First-principles data

We ran r2SCAN+rVV10 on MoF6 over a complete fcc-hollow H adlayer on Co(0001) (molecular adsorbate, areal density 1.19 nm⁻²) and found that its closest nonbonded contact between adsorbate F and surface Co is 3.06 Å and its largest-magnitude change in Mo-F bond length on adsorption (signed) is 0.045 Å.